Computed values

1. orthorhombic yttrium orthoscandate in Pmn21, No. 31: r²SCAN average bond length from Y to its 7 closest atoms 2.338 Å
2. orthorhombic CaSn4Se6 in Cmm2, No. 35: PBEsol+D3 electronic density of states near the Fermi level (within about 0.4 eV) 0.460 states/eV per atom
3. Co4SnSb12 in Im-3, neutral Sb-on-Co antisite, 34-atom cell: LDA electronic density of states near the Fermi level (within about 0.4 eV) 0.433 states/eV per atom
4. orthorhombic VW(001) surface in Imma, No. 74, 13.0 Å slab: r²SCAN nearest-neighbor distance averaged over all atoms 2.629 Å, height difference between the highest and lowest nuclei in the film 10.84 Å, minimum atomic pair distance r_min 2.610 Å
5. tetragonal Zr2TiSi2(100) surface in P4/mbm, No. 127, 13.6 Å slab: PBEsol γ_surf 2.55 J/m^2
6. tetragonal LaZnAl2Si in I4mm, No. 107, neutral antisite silicon on the zinc sublattice, supercell size: 25 atoms, reference: pure elements: HSE06 (remark: doubtful: it includes the strain energy of another functional's geometry) ΔEf 0.19 eV
7. rhombohedral Ti3InN in R-3m, No. 166, substitutional silver impurity at the titanium site, 1 of 21 replaced: PBEsol energy of substitution 2.26 eV
8. Co2Al5 in P63/mmc, W substituting for Co (12-fold site), 1 in 8: SevenNet-l3i5 (machine-learned potential) energy of substitution 1.26 eV
9. TaAlSi, (0001)-oriented film, thickness ≈ 11 Å, In substituted for the outermost Al: MS0 work function Φ 4.17 eV
10. chalcopyrite zinc silicon diarsenide, substitutional niobium impurity at the zinc site, doped with 10% niobium: N12 calculated largest energy gap near the Fermi level 0.629 eV, calculated energy separation between the highest filled and lowest empty states 0.000 eV; vs measured: undoped ZnSiAs2 (I-42d): band gap 1.75 eV
11. rhombohedral MgBiO3 in R3, No. 146, substitutional beryllium impurity at the magnesium site (site 1 of 2), 1 of 8 replaced: r²SCAN cell parameter a 5.541 Å, cell length c 14.32 Å, ⟨d⟩ from the doped site to its 6 NNs 2.122 Å, ΔV/V (per-atom volumes) 0.672 %
12. tetragonal HfTiGe in I4/mmm, No. 139: optPBE-vdW electronic density of states near the Fermi level (within about 0.2 eV) 0.917 states/eV per atom
13. Sn4GeSi7 in P1, Al substituting for Sn (site 2 of 4), 1 in 12: MACE-MPA-0 (machine-learned potential) energy of substitution -0.15 eV
14. orthorhombic Nb2Co3Cu in Ama2, No. 40: vdW-DF2 (remark: doubtful: it includes the strain energy of another functional's geometry) formation energy -0.02 eV per atom
15. AlB2-type plutonium diboride: PBEsol (remark: not the ground state) cell parameter a 3.114 Å, cell length c 3.941 Å; vs measured: a = 3.18, c = 3.94 Å (AlB2 type)
16. ordered InTe0.25Se0.375S0.375, 2D slab: HISS (remark: doubtful) CBM depth below vacuum 3.99 eV
17. monoclinic Ti2WCo3AlGe2 in Pm, No. 6: r²SCAN magnetic moment 0.20 Bohr magnetons per atom
18. trigonal Mo3VSe4Te4 in P3m1, No. 156: HSE06 calculated energy separation between the highest filled and lowest empty states 0.197 eV, largest atomic spin magnetic moment 1.284 μ_B
19. tetragonal Sc3Ru2Au(101) surface in P4/mmm, No. 123, 12.3 Å slab: optB88-vdW (remark: doubtful: it includes the strain energy of another functional's geometry) γ_surf 2.18 J/m^2
20. cubic MgIrCoAl in F-43m, No. 216: PBEsol+SOC electronic density of states near the Fermi level (within about 0.4 eV) 0.796 states/eV per atom
21. RbKMg2BiSb in Imm2: HSE06 calculated E_gap 1.37 eV
22. rhombohedral Sb2Se2Te in R-3m, No. 166, substitutional platinum impurity at the antimony site, 1 of 26 replaced: r²SCAN+D3(BJ) total magnetic moment per cell 1 μ_B, largest atomic spin magnetic moment 0.297 μ_B
23. Fr2PoCl4Br2 in I4/mmm: HSE06 cell parameter a 7.909 Å, cell length c 10.95 Å, volumetric mass density 4.641 g/cc, nearest-neighbor distance averaged over all atoms 2.929 Å, minimum atomic pair distance r_min 2.602 Å
24. orthorhombic La2STe2(100) surface in Cmc21, No. 36, 9.0 Å slab: rev-vdW-DF2 (remark: doubtful: it includes the strain energy of another functional's geometry) γ_surf 0.73 J/m^2